First-principles data

clean Si(001)-2×1, strained by +1.5% in its plane, neutral Pb atom on Si's site, 2.44 nm² cell
functional: HSE06-D3(BJ)//r²SCAN+rVV10
remark: r2SCAN+rVV10 missed its lab check; includes a rearrangement of the surface
energy change on moving the atom from the ninth to the third layer, beneath a dimer row: -0.01 eV